HfSnPtSe3S3 (P1) / BEEF-vdW (remark: doubtful: the cell and its end members may not have kept one structure) / mixing enthalpy with respect to P312 HfSnPtS6 and P312 HfSnPtSe6: -1.315 meV/atom